Simulation summary

| compound | space group | method | remark | result |
|---|---|---|---|---|
| ZrB | R3̄m | r²SCAN | - | elongation of the Wulff polyhedron 1; degree of flatness of the equilibrium particle shape 1.314; surface area fraction of the dominant form on the equilibrium crystal shape 25 %; Wulff-shape surface energy Σγ_hkl A_hkl/ΣA_hkl 2.26 J m⁻²; E_form (5 nm NP) -0.515 eV atom⁻¹; ECS sphericity 0.95 |
| TiSe₅ | Cmcm | r²SCAN+D4 | - | elongation of the Wulff polyhedron 1.31; degree of flatness of the equilibrium particle shape 2.96; surface area fraction of the dominant form on the equilibrium crystal shape 56 %; Wulff-shape surface energy Σγ_hkl A_hkl/ΣA_hkl 0.25 J m⁻²; E_form (5 nm NP) -0.585 eV atom⁻¹; ECS sphericity 0.72 |
| NbTi₂O₆ | P3̄1m | r²SCAN | - | elongation of the Wulff polyhedron 1; degree of flatness of the equilibrium particle shape 1.199; Wulff-shape surface energy Σγ_hkl A_hkl/ΣA_hkl 0.94 J m⁻²; E_form (5 nm NP) -3.021 eV atom⁻¹; ECS sphericity 0.95 |
| Sc₃Ge₄ | Cmcm | r²SCAN | - | elongation of the Wulff polyhedron 1.02; degree of flatness of the equilibrium particle shape 1.005; surface area fraction of the dominant form on the equilibrium crystal shape 23 %; Wulff-shape surface energy Σγ_hkl A_hkl/ΣA_hkl 1.05 J m⁻²; E_form (5 nm NP) -0.584 eV atom⁻¹; ECS sphericity 0.95 |
| IrNiZr | P6₃/mmc | r²SCAN | - | elongation of the Wulff polyhedron 1.1; degree of flatness of the equilibrium particle shape 1; surface area fraction of the dominant form on the equilibrium crystal shape 23 %; Wulff-shape surface energy Σγ_hkl A_hkl/ΣA_hkl 2.247 J m⁻²; E_form (5 nm NP) -0.452 eV atom⁻¹; ECS sphericity 0.98 |
| HgAu₂Ca₂ | P4/mbm | r²SCAN+rVV10 | - | elongation of the Wulff polyhedron 1; degree of flatness of the equilibrium particle shape 1.05; surface area fraction of the dominant form on the equilibrium crystal shape 40 %; Wulff-shape surface energy Σγ_hkl A_hkl/ΣA_hkl 0.84 J m⁻²; E_form (5 nm NP) -0.564 eV atom⁻¹; ECS sphericity 0.95 |
| Ti₇Ga₂O₆ | C2/m | r²SCAN | - | elongation of the Wulff polyhedron 1.21; degree of flatness of the equilibrium particle shape 1.069; surface area fraction of the dominant form on the equilibrium crystal shape 36 %; Wulff-shape surface energy Σγ_hkl A_hkl/ΣA_hkl 1.36 J m⁻²; E_form (5 nm NP) -2.214 eV atom⁻¹; ECS sphericity 0.87 |
| Mn₃N₄ | Pnma | r²SCAN | - | elongation of the Wulff polyhedron 1.06; degree of flatness of the equilibrium particle shape 1.06; surface area fraction of the dominant form on the equilibrium crystal shape 29 %; Wulff-shape surface energy Σγ_hkl A_hkl/ΣA_hkl 1.624 J m⁻²; E_form (5 nm NP) -0.197 eV atom⁻¹; ECS sphericity 0.94 |
| CaTi2O4 | Cmcm | r²SCAN | - | elongation of the Wulff polyhedron 1.28; degree of flatness of the equilibrium particle shape 1.008; Wulff-shape surface energy Σγ_hkl A_hkl/ΣA_hkl 1.20 J m⁻²; E_form (5 nm NP) -3.125 eV atom⁻¹ |
| Al₃Zr₁₀Sb₃ | P6̄2m | r²SCAN | - | elongation of the Wulff polyhedron 1; degree of flatness of the equilibrium particle shape 1.09; surface area fraction of the dominant form on the equilibrium crystal shape 36 %; Wulff-shape surface energy Σγ_hkl A_hkl/ΣA_hkl 1.66 J m⁻²; E_form (5 nm NP) -0.369 eV atom⁻¹; ECS sphericity 0.96 |
| Ir₃Ni₇ | C2/m | r²SCAN | - | elongation of the Wulff polyhedron 1.009; degree of flatness of the equilibrium particle shape 1; Wulff-shape surface energy Σγ_hkl A_hkl/ΣA_hkl 2.20 J m⁻²; E_form (5 nm NP) 0.252 eV atom⁻¹; ECS sphericity 0.91 |
| TiAg₂TeO₆ | R3 | r²SCAN+rVV10 | with most of the surface rearranged | elongation of the Wulff polyhedron 1 |